First-principles data

When the reaction CH3CH2I* → C2H5* + I* on Ru(0001) precovered with 9.8 O per nm² (1.02 nm² cell) is calculated with RPBE//rev-vdW-DF2 (remark: a structure isn't fully relaxed; any barrier to entering the layer is left out), the saddle-point energy with respect to the gaseous reactant is 0.62 eV.

We ran r2SCAN on r2SCAN+rVV10 geometries on a surface Al atom (bonded to 5 O, and to N of the adsorbate; 1.6 Å below the adsorbate-free surface's top heavy atom) beside intact adsorbed aniline on hydroxyl-terminated alpha-Al₂O₃(11̄02) with 4.1 terminal and 4.1 bridging OH groups per square nanometer (at a coverage of 0.82/nm²) and found that its atoms-in-molecules (AIM) charge on Al in the ground state is 2.50 e and its Al Bader charge (core-hole state, incl. hole charge) is 2.91 e.

We ran rev-vdW-DF2 on an ordered monolayer of the silanetriol C12H25F3O3Si (O-H* + R-Si(OH)3 → O-Si(OH)2R* + H2O, R = 12,12,12-trifluorododecyl) on 4H-SiC(0001), with one OH on each top Si atom (4.07 molecules per nm², 1 per cell) (remark: this kind of calculation missed its lab check; on the hexagonally stacked one of this polytype's two terraces; such tilts were far too large; the silanes aren't cross-linked) and found that its cant angle of the chains from the surface normal is 43 °.

When AlI₃/I-covered γ-TiAl(110) (Al-terminated, 6.6 I/nm²) (1.37 nm² of surface per periodic cell) is calculated with r2SCAN+rVV10//rev-vdW-DF2 (remark: the same calculation in rev-vdW-DF2 missed its lab check on clean surfaces; the surface itself rearranges; the layer rearranges into a higher form than its reference, and a lower one may exist; an adsorbed state may be short-lived; may include a further rebuilding of the surface; the slab's lower magnetic state isn't used), the adsorption energy E_ads (negative = bound) is 0.47 eV.

When NH₂ on a 2×2 InP(100) surface terminated in P dimers, one H per dimer (molecular adsorption, coverage 0.72 nm⁻²) is calculated with r2SCAN+rVV10 (remark: a self-trapped state could be lower; the gap nearly closes, so it's sensitive to the cell and method; at best metastable, as a reacted form is lower in r2SCAN+rVV10), the slab deformation energy is 0.44 eV, the adsorbate deformation energy is 0.05 eV, the adsorbate-surface interaction energy relative to the deformed fragments is -1.96 eV, the non-local van der Waals contribution to the adsorption energy is -0.10 eV, the change in zero-point vibrational energy on adsorption is 0.19 eV and the highest adsorbate harmonic frequency is 3598 cm⁻¹.

When polar orthorhombic (Pca21) ZrO2 with uncompensated vacancies on 3.12% of the O sites ((001) film at 0% biaxial strain, Zr32O62 cell, uniform polarization reversal with oxygen crossing the cation planes, through Pbcm) is calculated with DFT-LDA (remark: the same calculation in r2SCAN+rVV10 missed its lab check; real films switch at far lower fields), the intrinsic E_c from the steepest slope of the path (forward) is 12.5 MV/cm and the E_c (intrinsic, max. path slope, backward) is 12.4 MV/cm.

When the reaction Al(CH3)F2* → Al(CH3)F* + F* on Pt(111) is calculated with harmonic transition-state theory on RPBE//rev-vdW-DF2, the reactive sticking coefficient at 300 °C (log10) is -10.8.

When MoCl4 adsorbed on Mo(110) precovered with 10.7 CO per nm² (1.12 nm² cell) is calculated with RPBE//rev-vdW-DF2 (remark: the same calculation in rev-vdW-DF2 missed its lab check on clean surfaces; it may split as it lands; a ligand has nearly left the adsorbed molecule; an adsorbed state may be short-lived; it binds differently on the clean surface), the change in adsorption energy relative to the clean surface (positive = weaker binding) is 4.75 eV.

We ran r2SCAN-D4//ωB97X-D3(BJ) on the precursor complex in the gas-phase ligand metathesis of SnH₃Cl with AlH₃ giving SnH₄ and AlH₂Cl (in the singlet electronic state) (remark: not checked against measurements) and found that its ΔH(298 K) relative to separated reactants is -54.0 kJ mol⁻¹.

We ran r2SCAN+rVV10 on the band of the antisymmetric N-C stretch of CH3 bonded to N (mixed with the rock of CH3 bonded to N; one mode per cell) at the reacting site after the step SiMe3(NMe2) → SiMe3* + NMe2* on siloxane-terminated α-quartz SiO₂(0001) (cell covering 1.4 square nanometres) (remark: such values missed their lab check in r2SCAN+rVV10; the product may have lower forms) and found that its harmonic vibrational wavenumber ν̃ is 1190 cm⁻¹ and its harmonic vibrational frequency upon H-to-D isotopic substitution is 1172 cm⁻¹.

We ran DD-r2SCAN + one-dimensional multiphonon theory with HSE06 coupling on Ta on Hf's site next to interstitial H in monoclinic HfO2 in P21/c (net spin 0 μB at charge +2 and 1 μB at charge +1, in a metastable form at charge +1) (remark: one charge is never the lowest (negative U); the pair isn't bound at some charges; from an extrapolated curve; near or past the s-wave limit, so it only shows fast capture; such values missed their lab check badly, and real capture can be far faster) and found that its direct multiphonon-emission cross section for conduction-band electron capture at 300 K, q = +2 is 9.3e-15 cm².

When the reaction N(surface) + 2 H2O(g) → 2 O(surface) + NH3(g) + 1/2 H2(g) on initially bare ZrN(100), after replacing 7.2 N per nm² by 2 O each (0.84 nm² cell) is calculated with RPBE//r2SCAN+rVV10 (remark: not checked against measurements; a rebuilt layer, which a real surface needn't reach), the ΔE_r averaged over coverage from 0 to this value is -2.50 eV and the avg. reaction energy, initial coverage 4.8 nm⁻², final coverage as stated is -3.51 eV.

We ran r2SCAN meta-GGA on an In atom (with a share of the trapped electrons; neighbours O at 2.14, 2.22, 2.27 and 2.36 Å; nearest metal In at 2.84 Å; 1.84 Å from the defect) at an O vacancy holding one H (charge -1; as H on metal; the missing O was bonded to 2 In and 1 Ga; nearest metals In at 1.8 Å, In at 1.8 Å, Ga at 2.1 Å, In at 3.1 Å and Ga at 3.2 Å) in amorphous In-Ga-Zn oxide (In:Ga:Zn = 4:2:3) (remark: such values missed their lab check, which had only other elements; a learned potential made the glass; it may ionize in a larger cell; metals trap two of the electrons, and in HSE06 such forms are almost never as stable as charge +1; the sign means little, as η is near 1) and found that its ¹¹⁵In nuclear quadrupole coupling constant (C_Q) is 202 MHz and its EFG asymmetry parameter η is 0.87.

We ran HSE06 hybrid DFT on Ga on Hf's site next to Ta on Hf's site in HfZrO4 in Pc (an ordered alloy, in its lowest form at each charge) (remark: the supercell may bias an open shell's anisotropy; its two charges lie on unlike sites or axes; a charge isn't stable at this strain; not checked against measurements) and found that its Fermi level above E_V at which the stable charge state changes between -1 and -2, with +2% biaxial strain in the (001) plane is 4.768 eV.

We ran rev-vdW-DF2 on the dissociation of adsorbed SiHBr₃ into adsorbed SiBr₃ and H on Si/Ti-terminated C54 TiSi₂(131) (a < b < c setting) (remark: this method missed its lab check; it probably has a faster way to split) and found that its activation energy (E_a) relative to the adsorbed reactant state is 0.05 eV and its saddle-point energy with respect to the gaseous reactant is -1.17 eV.

We ran PBEsol on HSE06 geometries on Fe incorporated on the La sublattice (FeLa) in hexagonal lanthanum sesquioxide in #164 (charge +3, spin 2, about C1 symmetry, nucleus: Fe with 4 O at 1.70 to 1.73 Å, part of the defect and with the most spin) (remark: transition-metal guests' couplings missed their lab check; this charge is never the stable one; a lower, rearranged state exists; not a gapped ground state in this method; the orbital term is left out, and may be large) and found that its isotropic component of the ⁵⁷Fe A tensor is -9.07 MHz and its ⁵⁷Fe dipolar hyperfine parameter A_dip (A∥ = A_iso + 2A_dip) is -1.69 MHz.

We ran LAK on r2SCAN geometries on an O atom (bonded to 1 In, 2 Ga and 1 Zn; to 1 In, 1 Ga and 1 Zn without the defect; 3.15 Å from the defect) at interstitial H (charge -1; as H on metal; nearest metals Zn at 1.6 Å, Ga at 1.8 Å, In at 3.1 Å, In at 3.3 Å and In at 3.3 Å) in amorphous In-Ga-Zn oxide (In:Ga:Zn = 3:1:1) (remark: such values missed their lab check; a learned potential made the glass; usually not the lowest form at this charge) and found that its ¹⁷O quadrupolar coupling constant C_Q is -1.47 MHz.

When an Al–Nb defect pair (AlSn–NbSn) in rutile tin(IV) oxide in #136 (charge +1, spin 1/2, about Cs symmetry, nucleus: O with 1 Al at 2.03 Å and 2 Sn at 2.22 to 2.25 Å, with the most spin) is calculated with DD-PBE0 on HSE06 geometries, the a_iso(¹⁷O) is -53.0 MHz, the ¹⁷O anisotropic hfi parameter (A∥ − a)/2 is -129 MHz, the ¹⁷O quadrupole coupling constant is -13.0 MHz and the spin-up minus spin-down electron count in the atom's Voronoi cell is 0.873 electrons.

We ran optB88-vdW//rev-vdW-DF2 on the reaction Ir(acac)(CO)2* + O* → Ir(CO)2* + CH3C(O)2CHC(CH3)O* on Ir(111) precovered with 5.0 O per nm² (1.61 nm² cell, acac: acetylacetonate) (remark: the same calculation in rev-vdW-DF2 missed its lab check on clean surfaces' barriers; the barrier may be too high, as the path starts above the reactants' lowest state; the clean surface's value is doubtful; only an estimate, as no saddle converged; the clean surface's cell may differ in width; it binds differently on the clean surface) and found that its coverage-induced shift of the transition-state energy from its clean-surface value, both relative to the gas phase is 0.72 eV.

We ran r2SCAN+rVV10 on the ligand transfer F* + HCOOH → HCOO* + HF, which hands HCOO to a top Zn atom (originally bonded to 5 F) on ZnF₂(110) facet (simulation cell with a 1.65 nm² cross-section parallel to the surface) (remark: this method missed its lab check on barriers) and found that its activation energy from the adsorbed state is 0.83 eV, its transition state energy with respect to the separated reactants is -0.61 eV and its reverse activation energy from the adsorbed products is 0.31 eV.

When H₃PO₄-induced Ge–O bond scission in GeF₃-OSi(OH)₃ (a cluster representing germanium silicate) in water (3 additional explicit H₂O, etchant at 1 mol L⁻¹, associative reaction path) is calculated with r2SCAN-D4/SMD//B3LYP-D4 (remark: this method missed its lab check; in ωB97M-V/SMD it lies below a neighboring minimum, so is no barrier from that side), the ΔG_TS4 relative to the sum of the isolated reactants (H transfer, T = 25 °C) is -55.5 kJ mol⁻¹ and the G_rel (TS5, H transfer, 25 °C, zero at separated reactants) is -52.8 kJ mol⁻¹.

We ran optB88-vdW//rev-vdW-DF2 on N(CH₃)₂ elimination from Al(N(CH₃)₂)3* to Al(N(CH₃)₂)2* + N(CH₃)₂* on Al/Sc-terminated Al₃Sc(111) with a Cl precoverage of 6.9 per nm² (2.03 nm² of surface per periodic cell) (remark: the same calculation in rev-vdW-DF2 missed its lab check on clean surfaces' barriers) and found that its saddle-point energy with respect to the gaseous reactant is -0.78 eV and its coverage-induced shift of the transition-state energy from its clean-surface value, both relative to the gas phase is 0.82 eV.

We ran RPBE on r2SCAN+rVV10 geometries on a shorted capacitor of polar (Pca21) Hf0.5Zr0.5O2 (001) between Ti-ended TiC(111) electrodes (8 cation planes thick, ordered alloy, rock-salt TiC strained to fit the film, abrupt single-domain model, polarization counted from cubic fluorite) (remark: the same calculation in r2SCAN+rVV10 missed its lab check; includes any change in the interface's bonding) and found that its Φ_n(P away from electrode) − Φ_n(P toward electrode) is 0.43 eV.

We ran r2SCAN meta-GGA on a Zn atom (bonded to 4 O; 3.92 Å from the defect) at interstitial H (charge -1; as a hydroxyl; nearest metals Ga at 2.4 Å, Ga at 2.4 Å, Ga at 2.7 Å, Zn at 2.8 Å and Ga at 3.1 Å) in a-Ga-Zn-O (cation ratio Ga:Zn = 2:1) (remark: not checked against measurements; a learned potential made the glass; metals trap two of the electrons; includes a lasting rearrangement of the glass; without the cell's charged background, about 0.2 eV higher per unit of positive charge; with the core hole its sign may differ) and found that its initial-state zinc 1s core-electron binding energy minus its mean value in the film without defects is 0.05 eV and its Zn 1s binding energy shift in the initial-state approximation, relative to the same atom without the defect is -0.02 eV.